First-principles data

Task: estimate the RPBE//rev-vdW-DF2 result for CHC-covered Al/Co-terminated CoAl(110) (surface cell area 0.91 nm²) (remark: not checked against measurements; lies above a mixture of thinner and denser layers in rev-vdW-DF2).
Answer: integral formation energy per adsorbate at 2.2 nm⁻², CH<sub>4</sub>(g)/H<sub>2</sub>(g) references 3.09 eV and integral formation energy per adsorbate at 3.3 nm⁻², CH<sub>4</sub>(g)/H<sub>2</sub>(g) references 3.06 eV

Task: estimate the hybrid DFT (HSE06) result for N on As's site next to a vacancy of As in zinc-blende GaAs (F-43m) (in its lowest form at each charge).
Answer: lowest principal value of the force dipole tensor at defect charge q = -1, Fermi level at the top of the valence band (positive when it dilates the crystal) -29.7 eV, intermediate principal component of the defect elastic dipole in charge state -1, Fermi energy at the valence-band maximum, positive for a defect that expands the host -28.1 eV and P<sub>1</sub> in the -1 charge state for E<sub>F</sub> = E<sub>v</sub> (elastic dipole principal values ordered P<sub>1</sub> ≥ P<sub>2</sub> ≥ P<sub>3</sub>, positive for dilatation of the crystal) -13.9 eV

Q: What does LAK on r²SCAN geometries give for a 3C-SiC crystal (F-43m) with 3.0×10²¹ bismuth atoms per cubic centimeter incorporated on 6.25% of its carbon sites (periodic charge-neutral doping, pristine r2SCAN lattice constants, SOC not included) (remark: not checked against measurements)?
A: The shift of the conduction band minimum on doping, referenced to the host atomic cores is -0.352 eV, the unfolded spectral weight of the conduction band minimum is 93 % and the Bi-projected weight of the conduction-band edge is 5.9 %.

Task: estimate the rev-vdW-DF2 result for the reaction CH3CCHCCH2* → CH2CCHCCH2* + H* on Al/Ni-terminated NiAl(110) (remark: not checked against measurements).
Answer: reaction energy at infinite separation of the adsorbed species 0.15 eV